Computed values

compound; symmetry; system; functional; remark; result
InN; Pbca; temperature: 1600; PET-MAD, by classical dynamics; -; average coefficient of linear thermal expansion between 300 K and 1600 K from MD simulations using a universal machine-learning potential 6.4 10⁻⁶/K
CsY2Ag3Te5; Cmcm; temperature: 300; r2SCAN; -; lattice thermal conductivity along the c axis at 300 K (BTE, r2SCAN) 0.62 W/(m K)
NbP2; C2/m; -; Meep, on r²SCAN; -; "extinction ratio of the wire-grid polariser at a wavelength of 365 nm 50.5 dB; wire grid polarizer transmission (365 nm) 58 %"
LaCuO2; P6_3/mmc; -; r2SCAN; -; "Debye sound velocity 2.42 km/s; max. P-wave velocity V_P over all directions 6.18 km/s; slowest speed of sound in any crystal direction 1.39 km/s; Z_ac (polycrystalline) 27.8 MRayl; amorphous limit of the lattice thermal conductivity at 300 K from the Cahill model 0.71 W/(m K)"
Ru7IrO16; Immm; -; r2SCAN; -; "spectral bandwidth of optical hyperbolicity 0.00 eV; chroma √(a*² + b*²) 22; color coordinate L* 63; a* value 14; CIE 1976 colour parameter b* 17; plasma energy (minimum over polarisation directions) 2.30 eV"
WNiB; Pnma; -; PBEsol; -; net magnetization 0.0 μB per atom
CuMgS2; R3m; (01-15) face; r2SCAN; -; surface formation energy 0.5 J/m²
ScInS2; R-3m; (0001) face; r²SCAN+rVV10; may be polar; surface formation energy 0.7 J/m²
CaGa3AlThN6; P1; -; PBEsol; -; static relative permittivity 17
AlTeI; Pbca; -; HSE06+D3; relaxed again to a c axis 15% shorter than its try's; "ω_max(Γ) in HSE06 without LO-TO splitting 386 1/cm; HSE06-calculated ratio of the strongest infrared line's strength to the summed strength of all lines 33 %; integrated molar absorption coefficient of the strongest IR line at the HSE06 level 220 km/mol per formula unit; volume-normalized sum of all IR mode intensities calculated with HSE06 6.69 km/mol per Å³; position of the strongest IR peak (HSE06) 308 1/cm"
W3Si2O13; P-1; -; r²SCAN+U, of the electrons alone, at long wavelengths; -; "double refraction 0.253; refractive index (RI) 1.999"
MgIn2Te4; P-42m; temperature: 300, mass of: Mg, mass: 200.6; Boltzmann equation in PET-MAD, on a structure that the potential relaxed and DFT didn't, with Mg's mass set to 200.6; -; "average lattice thermal conductivity at 300 K from the Boltzmann transport equation (machine-learned potential, mass of one element changed) 3.78 W/(m K); κ_L along the highest-κ_L direction with one element's mass modified (BTE, MLIP, 300 K) 4.13 W/(m K); lowest directional κ_L at 300 K from the phonon Boltzmann transport equation using a machine-learning interatomic potential, with one element's mass modified 3.07 W/(m K); lattice thermal conductivity anisotropy ratio κ_max/κ_min at 300 K (BTE, machine-learned potential, one element's mass changed) 1.35; average isotopically pure lattice thermal conductivity at 300 K (BTE, machine-learning potential, atomic mass of one element changed) 3.93 W/(m K); average fractional linewidth Γ/ω at T = 300 K from the ML-potential phonon BTE with a fictitious mass for one atomic species 0.96 %"
Cs2Rb2Se; R-3m; -; r2SCAN; the magnetic order is undecided; "largest local moment 0.02 μ_B; μ_0M_s 0.01 T; Fermi-level spin polarization magnitude 4 %"
Cs3Ag; P6_3/mcm; spin-orbit: if heavy; linear response in r²SCAN; -; EPC constant λ (r2SCAN, SOC-corrected where applicable) 0.26
LiBa4CrRe2O12; R-3m; -; r²SCAN+U; -; cell volume per atom 13 Å³ per atom
ZnBe4Te5; I-4m2; -; r²SCAN+rVV10; -; "G 38 GPa; Young's modulus E 94 GPa"